First-principles data

The reaction Al* + Hacac(g) → Al(acac)* + H* (on O) at a top Al atom (originally bonded to 3 O) on pristine amorphous Al₂O₃ surface (surface area of 1.11 nm² per cell) was studied in ωB97M-V//r2SCAN+rVV10 (remark: not checked against measurements; one patch of a glass that a learned potential made), where its reaction energy of the ligand's uptake equals -3.22 eV. Within LAK + defect scattering theory, Mo substituting for Ti in titanium disilicide in Fddd (a < b < c axis setting) (remark: not checked against measurements) is found to have a residual resistivity in the dilute limit (averaged over directions) of 7.21 μΩ cm per at.%. An H atom (of a hydroxyl; nearest O at 1.004 and 1.69 Å; its O has Ga at 1.87 Å (which has 4 O), Ga at 1.92 Å (5 O)) at an O vacancy holding two H (charge +2; as one H on metal and a hydroxyl; the missing O was bonded to 2 Ga and 1 Zn; nearest metals Ga at 1.8 Å, Ga at 1.9 Å, Zn at 2.1 Å, Ga at 2.5 Å and Ga at 3.7 Å) in amorphous oxide with a metal composition of In:Ga:Zn = 2:1:1 was studied in HSE06 on r2SCAN geometries (remark: such values missed their lab check, which had only other elements; a learned potential made the glass), where its quadrupole coupling C_Q of ²H equals 0.187 MHz and its field-gradient asymmetry η equals 0.09. Al(CH₃)F₂ adsorbed on the Mo(321) surface was studied in rev-vdW-DF2 (remark: this method missed its lab check on binding energies), where its harmonic free energy of adsorption at 10 Pa (200 °C) equals -1.08 eV, its harmonic free energy of adsorption at 10 Pa (300 °C) equals -0.81 eV and its harmonic free energy of adsorption at 10 Pa (400 °C) equals -0.55 eV.